At the PET-MAD-S 1.6 (machine-learned potential) level, Ga10Sb7PAs2 in Pm shows an E_f of -0.27 eV atom⁻¹.
At the PBE level, TiNbGe2 in Cmmm (remark: doubtful: it includes the strain energy of another functional's geometry) shows an E_f of -0.31 eV atom⁻¹.